Calculated properties

Calculations on ScY2Ga2N5 (space group R3m, no. 160) with DFT (r2SCAN) (remark: doubtful) yield a hole mass (harmonic mean over directions) of 4.921 m_e.
With DFT (r2SCAN), we obtain for Li2TlAsBr6 (space group R-3, no. 148) a hole mass (harmonic mean over directions) of 0.616 m_e.
Calculations on RbY2AgS4 (space group P-6m2) with DFT-PBEsol yield a hole mass (harmonic mean over directions) of 1.479 m_e.
With DFT (r2SCAN), we obtain for SrMgTi2N4 (space group P4mm, no. 99) a hole mass (harmonic mean over directions) of 0.451 m_e.
Calculations on Sr4N2HCl (space group R-3m, no. 166) with DFT-PBEsol (remark: doubtful) yield a hole mass (harmonic mean over directions) of 2.873 m_e.
Calculations on Sr3SSe2 (space group P-3m1) with DFT-PBEsol yield a hole mass (harmonic mean over directions) of 0.458 m_e, a shear modulus (Hill average) of 30.82 GPa, a Young's modulus (Hill average) of 76.08 GPa, an elastic constant C11 of 86.38 GPa and an elastic constant C12 of 24.40 GPa.
Calculations on Mg2SiGeP4 (space group I-4, no. 82) with DFT-PBEsol yield a hole mass (harmonic mean over directions) of 0.335 m_e, a shear modulus (Hill average) of 30.96 GPa, a Young's modulus (Hill average) of 81.21 GPa, an elastic constant C11 of 114.0 GPa and an elastic constant C12 of 52.52 GPa.
With DFT (r2SCAN), we obtain for CdHgZn2Te4 (space group P3m1, no. 156) a hole mass (harmonic mean over directions) of 0.181 m_e.
With DFT-PBEsol, we obtain for Ca2ZnO3 (space group Cc, no. 9) (remark: doubtful) a hole mass (harmonic mean over directions) of 3.485 m_e.
With optB86b-vdW, we obtain for SnSiO4 (space group Pnc2, no. 30) a hole mass (harmonic mean over directions) of 1.938 m_e.
Calculations on Sr2LuFeO6 (space group Fm-3m, no. 225) with DFT (r2SCAN) (remark: not the ground state; doubtful) yield a hole mass (harmonic mean over directions) of 1.619 m_e.
With MS0, we obtain for BaSrAl4O8 (space group P1, no. 1) (remark: doubtful) a hole mass (harmonic mean over directions) of 6.747 m_e.
Calculations on LiCuGa2Se4 (space group I-42m, no. 121) with BLYP yield a hole mass (harmonic mean over directions) of 0.369 m_e.
With HLE16, we obtain for As2OSe2 (space group C2/m, no. 12) (remark: doubtful) a hole mass (harmonic mean over directions) of 0.984 m_e.
With DFT (r2SCAN), we obtain for ZnSnPAs (space group R3m, no. 160) (remark: doubtful: the gap is so narrow that the bands may be inverted) a hole mass (harmonic mean over directions) of 0.118 m_e.
With mBJ, we obtain for Rb2Zn2AsSb (space group P-6m2, no. 187) a hole mass (harmonic mean over directions) of 0.210 m_e.
Calculations on MgPb2SnTe3S (space group Pm, no. 6) with optB86b-vdW yield a hole mass (harmonic mean over directions) of 0.127 m_e.
With DFT (r2SCAN), we obtain for BaLaNO (space group R3m, no. 160) a hole mass (harmonic mean over directions) of 1.130 m_e.
With r2SCAN+rVV10, we obtain for KTlPbI4 (space group Cm, no. 8) (remark: doubtful) a hole mass (harmonic mean over directions) of 0.704 m_e.
Calculations on K2PdPt2Te4 (space group Fmmm, no. 69) with r2SCAN+rVV10+SOC yield a hole mass (harmonic mean over directions) of 0.265 m_e.
Calculations on Sr2HgO3 (space group R-3m, no. 166) with SCAN+rVV10 yield a hole mass (harmonic mean over directions) of 1.287 m_e.
Calculations on ZnScAlSSe3 (space group P1, no. 1) with mBJ (remark: doubtful) yield a hole mass (harmonic mean over directions) of 2.191 m_e.
Calculations on ScHOSe (space group P21/m) with DFT (LDA) yield a hole mass (harmonic mean over directions) of 0.634 m_e.
Calculations on Rb2Na2ThO4 (space group C2/m, no. 12) with AM05 (remark: doubtful) yield a hole mass (harmonic mean over directions) of 4.614 m_e.